{"formula": "Zr monovacancy on the mixed Al–Zr termination of L1_2-type Zr3Al(100)", "case": "most stable rearrangement of the surface atoms found with 1×1 periodicity", "xc": "PBEsol + transition-state theory with r2SCAN vibrations", "remark": "the same calculation in r2SCAN missed its lab check on pure metals' adatoms", "log10 of the surface-defect hopping diffusivity in cm²/s at 300 °C": -16.7, "log₁₀ δD (surface mass transport, cm³/s, 100 °C, stoichiometric)": -52.4, "log₁₀ δD (surface mass transport, cm³/s, 300 °C, stoichiometric)": -36.9, "log₁₀ δD (surface mass transport, cm³/s, 400 °C, stoichiometric)": -32.6}
{"formula": "elementary step Si3H8(ads) + F(ads) → SiH3SiH2SiH2(ads) + HF(ads) on tetragonal MoSi2(112) with Si termination", "xc": "r2SCAN+rVV10//rev-vdW-DF2", "remark": "not checked against measurements", "ΔE_rxn (species adsorbed separately) [eV]": 0.86}
{"formula": "bixbyite indium oxide", "case": "Ag_i, minimum-energy geometry along the jump path", "xc": "HSE06", "remark": "not checked against measurements", "relaxation volume in charge state +1 with the Fermi level at the valence band maximum [Å^3]": 14.9, "trace of the relaxation volume tensor for q = +1, EF at the CBM [Å^3]": 20.8}
{"formula": "substitutional H_O in the a-Al2O3-based stack between W(110) electrodes, O excess 6.2 nm⁻²", "case": "site coordinated to 1 Al and 3 W, 1.5 Å from the electrode's surface plane at interface 1, 8.8×10¹³ cm⁻²", "xc": "LAK", "remark": "one site in one model; the defect moves or rebonds away from this site; not checked against measurements", "ΔEf at the gate-electrode Fermi level, H2 and O2 molecules as references [eV]": 3.94}
{"formula": "rutile tin dioxide", "sg": "P42/mnm", "case": "Sc_Sn", "xc": "HSE06", "remark": "less sure for a partly filled d or f shell; a lower state may be missing; a charge may not be stable; the carriers may be the host's own; the host's gap may be too narrow; not checked against measurements", "trap level Et − Ev (+1/0) [eV]": 0.36, "trap depth Ec − Et (+1/0) [eV]": 2.50}
{"formula": "amorphous SiCN:H dielectric whose H atomic fraction is 21% (represented by Si46N32C26H28)", "case": "reaction Si-C + HF → Si-F + H-C of one molecule with one Si-C bond, attack at Si in 4-fold C coordination, breaking a typical 1.88 Å bond to C, which has 1 H and 3 Si nearest neighbors and bond angles of 92°, 113° and 137° with that bond", "xc": "PBE0-D3(BJ) on r2SCAN+rVV10 geometries", "remark": "not checked against measurements; the glass is a bond-switching model; this glass's gap and easiest reactions may be those of defects", "energy of the pre-reaction complex relative to the gas-phase molecule and the bare glass [eV]": -0.04}
{"formula": "molybdenum phosphide", "sg": "P-6m2", "case": "Al solute, chemical potentials bounded by the elemental phases or spontaneous vacancy formation, competing compounds not considered", "xc": "r2SCAN", "remark": "this method missed its lab check", "equilibrium activation energy for diffusion by the P vacancy mechanism, relative to its most stable site (Mo-rich limit) [eV]": 3.76, "equilibrium activation energy Q for diffusion via P vacancies in the P-rich limit, measured from its lowest-energy site [eV]": 6.02}
{"formula": "clean (111) surface of rhodium", "case": "Cl atom (bonded to 3 Rh of the surface) of the adsorbed product of the step MoO2Cl2 → MoO2Cl* + Cl*, 1.01 nm⁻² coverage", "xc": "r2SCAN ΔSCF on r2SCAN+rVV10 geometries", "remark": "not checked against measurements; the product may have lower forms", "BE(Cl 2p3/2) + Φ(adsorbate-free surface) − BE(Cl 2p3/2, Cl bonded to Mo in MoO2Cl2 gas) [eV]": -2.90, "initial-state contribution to the Cl 2p3/2 core-level shift relative to Cl bonded to Mo in gas-phase MoO2Cl2, with the work function of the adsorbate-free surface added [eV]": 0.26, "final-state term of ΔBE(Cl 2p3/2) vs. Cl bonded to Mo in gas-phase MoO2Cl2, after adding the work function Φ of the adsorbate-free surface [eV]": -3.16}
{"formula": "tantalum carbide", "sg": "Fm-3m", "case": "random distribution of Al on the Ta sublattice, 12.0 defects per 100 lattice sites, i.e. 24% of the Ta sublattice", "xc": "r2SCAN on PBEsol geometries", "density of states at the Fermi level [states/(eV atom)]": 0.23}
{"formula": "alpha-quartz SiO2", "sg": "P3221", "case": "interstitial Si, charge +1, spin 1/2, about C1 symmetry, nucleus: O with 2 Si at 1.61 to 1.63 Å, part of the defect, 5.36 Å from the atom with the most spin", "xc": "r2SCAN on HSE06 geometries", "remark": "the state is in doubt; in a test radical the isotropic part was over 25% off the all-electron value", "Fermi contact hyperfine coupling a_iso of ¹⁷O [MHz]": -0.17, "anisotropic ¹⁷O hyperfine coupling constant b (A∥ = a + 2b) [MHz]": -0.11}
{"formula": "AlCl3 on clean amorphous InGaZnO4", "case": "not dissociated, surface concentration 0.86E14 cm-2", "xc": "HSE06-D3//r2SCAN+rVV10", "remark": "not checked against measurements; one small patch, and a learned potential made the glass; counts from the monomer, though the vapour can be largely dimers", "adsorption energy E_ads (negative = exothermic) [eV]": -3.99}
{"formula": "amorphous HfO2 with 6.7 OH per 100 Å² of surface", "case": "reaction O-H* + HfCp2Me2 → O-Hf(C5H5)Me2* + CpH (HfCp2Me2 = bis(cyclopentadienyl)dimethylhafnium) at a full inhibitor layer of trimethoxy(propyl)silane (bound by Si(nPr)(OMe)3 + H* → SiC5H13O2* + CH4O; 2.5 per nm²), less one molecule per cell,, supercell area of 1.19 nm²", "xc": "ωB97M-V//r2SCAN+rVV10", "remark": "not checked against measurements; one patch of a glass that a learned potential made", "reaction energy from the separated reactants to the adsorbed products [eV]": 0.06, "ΔE_rxn (separated reactants → separated products) [eV]": 0.26}
{"formula": "NiSi2", "sg": "Fm-3m", "case": "free-standing 0.61 nm diameter [100] nanowire, 12 atoms per repeat, as Ni4Si8", "xc": "r2SCAN", "remark": "not checked against measurements; partly reconstructed from the ideal cut; magnetic here, unlike the bulk, perhaps spuriously", "formation energy per atom relative to the parent bulk crystal at 0 K [eV/atom]": 0.876, "excess energy per unit nominal surface area at 0 K [J m-2]": 1.64}
{"formula": "wurtzite AlN", "sg": "P63mc", "case": "P on Al's site, charge -3, spin 1/2, about C1 symmetry, nucleus: Al with 4 N at 1.86 to 1.96 Å and 1 P at 2.43 Å, 2.43 Å from the atom with the most spin", "xc": "HSE06", "remark": "this charge is never the stable one; the isotropic part lacks core polarization", "smallest-magnitude principal value of the ²⁷Al hyperfine tensor [MHz]": 20.0, "intermediate-magnitude principal component of A(²⁷Al) [MHz]": 20.1, "principal ²⁷Al hyperfine coupling of largest magnitude [MHz]": 47.1}
{"formula": "hydrogenated amorphous silicon nitride (a-SiN:H, 20 at.% H, Si44N62H26 supercell)", "case": "one Kr atom, diffusion bottleneck in one simulation cell, ring of 6 Si + 6 N, center 0.92 Å from the nearest unperturbed host atom, closest contact d(Kr–H) = 2.26 Å", "xc": "r2SCAN+rVV10", "remark": "not checked against measurements; the glass is a bond-switching model", "percolation barrier for permeation through the glass, measured from the free gas [eV]": 5.17, "activation energy for diffusion, from the most stable site to the top of the easiest path through the glass [eV]": 5.56, "permeation-barrier zero-point correction ΔE_ZPE [eV]": 0.03}
{"formula": "gas-phase ligand-exchange reaction MoCl4 + AlH(CH3)2 → MoHCl3 + Al(CH3)2Cl", "xc": "ωB97X-D3(BJ)", "Mo–Cl bond distance (reacting bond, first reactant) [Å]": 2.22, "Mayer bond index for the Mo-Cl bond that reacts in the first reactant": 1.12, "Mo Hirshfeld charge (first reactant) [e]": 0.61, "reacting Al-H bond distance in reactant 2 [Å]": 1.59, "Al–H Mayer bond order in the second reactant (reacting bond)": 0.94, "q_Hirshfeld(Al) in reactant 2 [e]": 0.55}